Simulation summary

Mg8TiSi3Se16 (Pm) by PBEsol+DMFT → largest local d moment surviving at long times in the paramagnet 0.000 Bohr magnetons, instantaneous d-shell moment (maximum over sites) 1.442 Bohr magnetons
TiGa4 (Im-3m) by r2SCAN meta-GGA → D(E) averaged from about 0.4 eV below to about 0.4 eV above E_F 0.804 states/eV per atom